DFT results

compound; symmetry; case; method; remark; result
Ag₃Al; Pmm2; -; MS-B86bl; doubtful: the k-mesh, or the interpolation on it, may be too coarse; density of states within about 0.2 eV of the Fermi level 0.313 states/eV per atom
MgNi₂Ga; P4/mmm; -; vdW-DF-cx; -; "density of states within about 0.2 eV of the Fermi level 0.600 states/eV per atom; mean Fermi velocity 4.388 10⁵ m/s"
MgLa₂Y; P4mm; -; SCAN; -; "density of states within about 0.2 eV of the Fermi level 1.240 states/eV per atom; mean Fermi velocity 2.937 10⁵ m/s"
KSrMgIn; F-43m; -; r2SCAN meta-GGA; -; "density of states within about 0.2 eV of the Fermi level 0.884 states/eV per atom; mean Fermi velocity 4.932 10⁵ m/s; Drude plasma energy (mean over directions) 4.252 eV; resistivity times mean free path, ρλ (mean over directions) 15.66 10⁻¹⁶ Ω m²"
PtAlO₄; Cmmm; -; rSCAN; -; density of states within about 0.2 eV of the Fermi level 0.417 states/eV per atom
BaZnGa₂Al; I-4m2; -; DFT-LDA; -; density of states within about 0.2 eV of the Fermi level 0.320 states/eV per atom
HfTiHg; P4/nmm; -; r2SCAN meta-GGA; -; density of states within about 0.2 eV of the Fermi level 0.985 states/eV per atom
WHfNbO₆; P312; -; PBEsol+SOC; -; density of states within about 0.2 eV of the Fermi level 0.754 states/eV per atom
ScPtAu; I4mm; -; r2SCAN meta-GGA; -; "density of states within about 0.2 eV of the Fermi level 0.462 states/eV per atom; mean Fermi velocity 5.056 10⁵ m/s; Drude plasma energy (mean over directions) 4.604 eV; Drude plasma energy (in the basal plane) 4.265 eV; Drude plasma energy (along c) 5.217 eV; resistivity times mean free path, ρλ (mean over directions) 13.62 10⁻¹⁶ Ω m²"
NbPt₂Cu; P4/mmm; -; DFT-LDA; -; "density of states within about 0.2 eV of the Fermi level 1.250 states/eV per atom; mean Fermi velocity 2.733 10⁵ m/s"
CaCd₃Al; I4mm; under 2 GPa; r2SCAN meta-GGA; -; density of states within about 0.2 eV of the Fermi level 0.439 states/eV per atom
Ti₅S₄; I4/m; -; r2SCAN+rVV10; -; density of states within about 0.2 eV of the Fermi level 0.759 states/eV per atom
CaRu2Sb2; I4/mmm; on the lattice of LaRu2Sb2; revTPSS; -; density of states within about 0.2 eV of the Fermi level 0.364 states/eV per atom
BaIr₂BAs; I4mm; -; r2SCAN-L; -; density of states within about 0.2 eV of the Fermi level 0.301 states/eV per atom
ErCoZn; Imma; -; MGGAC; -; "density of states within about 0.2 eV of the Fermi level 0.773 states/eV per atom; spin polarisation near the Fermi level -23.78 %; largest spin moment on one atom 2.851 μB"
RhPt₂Zn₄; I4/mmm; -; LAK; doubtful; density of states within about 0.2 eV of the Fermi level 0.297 states/eV per atom
ordered W₀.₇₅Mo₀.₂₅; Ama2; -; HSE06 hybrid DFT; doubtful; density of states within about 0.2 eV of the Fermi level 0.291 states/eV per atom
Hf₂GeN; P6₃/mmc; -; r2SCAN meta-GGA; -; density of states within about 0.2 eV of the Fermi level 0.337 states/eV per atom
V₂Mn; I4/mmm; -; optB88-vdW; -; "density of states within about 0.2 eV of the Fermi level 0.509 states/eV per atom; mean Fermi velocity 5.098 10⁵ m/s"
TaRuNiCu; I-4m2; -; WC; -; "density of states within about 0.2 eV of the Fermi level 0.604 states/eV per atom; mean Fermi velocity 3.887 10⁵ m/s"
Ga₅Sn; Cmmm; -; DFT (PBEsol); -; density of states within about 0.2 eV of the Fermi level 0.427 states/eV per atom
MoSi2-type Ti2Pd; I4/mmm; -; WC; -; "density of states within about 0.2 eV of the Fermi level 0.619 states/eV per atom; mean Fermi velocity 4.234 10⁵ m/s"
VClBr₃; Pmn2₁; -; PBEsol+SOC; -; "density of states within about 0.2 eV of the Fermi level 0.956 states/eV per atom; largest spin moment on one atom 1.003 μB; largest orbital moment on one atom, in size 0.018 μB"
CrFeCoPb; F-43m; -; PBEsol+SOC; -; "density of states within about 0.2 eV of the Fermi level 0.951 states/eV per atom; largest spin moment on one atom 2.383 μB; largest orbital moment on one atom, in size 0.057 μB"
In₂Sc₂Zr; I4/mmm; -; r2SCAN meta-GGA; -; "density of states within about 0.2 eV of the Fermi level 1.020 states/eV per atom; Drude plasma energy (mean over directions) 3.794 eV; Drude plasma energy (in the basal plane) 4.420 eV; Drude plasma energy (along c) 2.028 eV; resistivity times mean free path, ρλ (mean over directions) 13.81 10⁻¹⁶ Ω m²; resistivity times mean free path, ρλ (in the basal plane) 10.30 10⁻¹⁶ Ω m²"
MgSc₂C; R-3m; lattice fixed to that of MgSc₂O; MS2; -; "density of states within about 0.2 eV of the Fermi level 0.662 states/eV per atom; mean Fermi velocity 2.425 10⁵ m/s"
Mg₆LaSc; P4/mmm; -; DFT-LDA; -; density of states within about 0.2 eV of the Fermi level 0.587 states/eV per atom
La₂FeZnO₆; R-3; -; DFT-LDA; -; "density of states within about 0.2 eV of the Fermi level 0.590 states/eV per atom; spin polarisation near the Fermi level -99.99 %; largest spin moment on one atom 1.662 μB"
BaPt2Sn2; I4/mmm; -; r2SCAN+rVV10; -; density of states within about 0.2 eV of the Fermi level 0.533 states/eV per atom
SnPtS₂Te₂; P3m1; -; r2SCAN+D3(BJ); -; density of states within about 0.2 eV of the Fermi level 0.234 states/eV per atom
SnSi₄Ge₂C; Pm; +2% (001) biaxial strain; r2SCAN meta-GGA; -; "density of states within about 0.2 eV of the Fermi level 0.099 states/eV per atom; energy relative to the unstrained cell 9.282 meV/atom; mean in-plane stress, positive in tension 3.686 GPa"
Hf₂ZrN₂; R-3m; -; HSE06 hybrid DFT; -; density of states within about 0.2 eV of the Fermi level 0.223 states/eV per atom